First-principles data

Formula & Space group & Case & Theory & Remark & Result \\
\hline
(110)-oriented copper metavanadate surface & No. 2 & 12.8 Å film & WC & - & highest spin magnetic moment among all atomic sites 0.541 μ_B \\
Cd3Hg2ZnSbSe5 & No. 1 & close pair & DFT (r2SCAN) & - & theoretical largest eigenvalue gap in the neighborhood of the Fermi level 0.540 eV; theoretical energy gap between occupied and unoccupied states 0.540 eV \\
Ir5Pt & P4/mmm & (101) surface, 10.6 Å film & hybrid DFT (HSE06) & doubtful: it includes the strain energy of another functional's geometry & surface energy 2.8 J/m2 \\
PtPd2In & P4/mmm & neutral In vacancy, 32-atom cell & PBEsol+DMFT & - & maximum long-time d-shell magnetic moment in the paramagnetic phase 0.051 μ_B; largest equal-time local magnetic moment of any d shell 0.723 μ_B \\
(110)-oriented Ca2ZnGa6 surface & No. 12 & 15.1 Å film & HISS & - & E_vac − EF 3.3 eV \\
Ti6CuSe2 & No. 189 & - & hybrid DFT (HSE06) & - & theoretical energy band gap 0.0 eV \\
LaCuO3 & No. 57 & - & SevenNet-0 (machine-learned potential) & - & GH 41.90 GPa; modulus of elasticity (Hill average) 111.4 GPa; VRH Poisson's ratio 0.329; speed of sound (longitudinal, polycrystalline) 5.291 km s⁻¹; transverse sound velocity vt of the polycrystalline aggregate 2.669 km s⁻¹; elastic-constant Debye temperature TD 368.4 K \\
CaZn & R-3m & Al substituting for Zn, 1 in 14 & DFT (r2SCAN) & - & density of states within about 0.4 eV of the Fermi energy 0.683 states/eV per atom \\